(100) HfF4 surface, ligand transfer F* + Ti(NMe2)4 → NMe2* + TiF(NMe2)3, which hands NMe2 to a top Hf atom (originally bonded to 6 F), simulation cell with a 1.52 nm² cross-section parallel to the surface
functional: rev-vdW-DF2//r2SCAN+rVV10
remark: r2SCAN+rVV10 missed its lab check on barriers; a higher saddle may lie on the way; a lower path may exist; a more strongly bound state lies off this path
overall barrier (largest rise from any state to a later one, desorption included): 1.07 eV

fluorine-terminated m-HfO2(-111) with a F surface density of 18.3 nm⁻², reaction Hf(SCH3)2* + 2 F* → Hf vacancy + HfF2(SCH3)2(g) at a top Hf atom (originally bonded to 6 F; already out on the surface, 6.3 Å from its lattice site), reconstructed surface, 1.31 nm² cell
functional: r2SCAN+rVV10
remark: not checked against measurements; includes a rearrangement of the surface; the surface has many rebuilt forms, and lower ones may exist; the surface is metastable, as it has a lower form
desorption energy of the etch product: 3.59 eV

amorphous InGaZnO4 with 6.9 OH/nm², band of the O-H stretch of weakly hydrogen-bonded OH bonded to Ga and W (one mode per cell) at the reacting site before the step O-WF5* + H2O → O-WF4(OH)* + HF (earlier: WF6 binds at O-H and loses F as HF), cell covering 1.2 square nanometres
functional: r2SCAN+rVV10
remark: one small patch, and a learned potential made the glass
mean length of the stretching bonds: 0.971 Å
Cartesian force constant between the bond's two atoms (along the bond): 45.3 eV/Å²
hydrogen-bond length from H to O: 2.26 Å

aluminum antimonide [F-43m], substitutional O on the Sb site at the Al-core 90° Shockley partial, Burgers vector 1/6⟨112⟩, line along ⟨110⟩, glide plane (111), core structure: glide set, with the double-period reconstruction, one defect per 17.5 Å of line
functional: DFT-r2SCAN
distance from O to its nearest atom (at the core, charge +1): 1.83 Å
Löwdin charge of O (at the core, charge +1): -0.82 e
distance of its best site from the core's centre (charge +1): 1.3 Å
excess Voronoi volume of its best site in the clean core (charge +1): 2.3 %

decomposition of adsorbed Al(N(CH3)2)3 to Al(N(CH3)2)2* + N(CH3)2* on the Al-terminated NiAl(100) slab
functional: rev-vdW-DF2
remark: this method puts whole depositions too far uphill
reaction energy (each species adsorbed separately): -0.37 eV

tetragonal germanium dioxide, vanadium incorporated on the germanium sublattice
functional: DFT-HSE06
remark: this method missed its lab check on levels
emission width at 300 K (hole capture at charge -1): 0.68 eV

hafnium silicate [I41/amd], manganese incorporated on the silicon sublattice (MnSi)
functional: DFT-r2SCAN
local moment on the Mn atom (charge +1, in its PAW sphere): 1.67 μB
local moment on the Mn atom (charge 0, in its PAW sphere): 2.65 μB
local moment on the Mn atom (charge -1, in its PAW sphere): 3.49 μB
local moment on the Mn atom (charge -2, in its PAW sphere): 4.28 μB

the gas-phase ligand exchange RhCl(PF3)2 + SiH2I2 → RhI(PF3)2 + SiH2ClI
functional: transition-state theory with Eckart tunneling on PBE0-D3(BJ)//ωB97X-D3(BJ)
remark: not checked against measurements; overstated, as the saddle lies below the reactants
log10 of the rate constant in cm³ molecule⁻¹ s⁻¹ (100 °C, high-pressure limit): -9.7
log10 of the rate constant in cm³ molecule⁻¹ s⁻¹ (200 °C, high-pressure limit): -9.9
log10 of the rate constant in cm³ molecule⁻¹ s⁻¹ (300 °C, high-pressure limit): -10.6
log10 of the rate constant in cm³ molecule⁻¹ s⁻¹ (400 °C, high-pressure limit): -11.4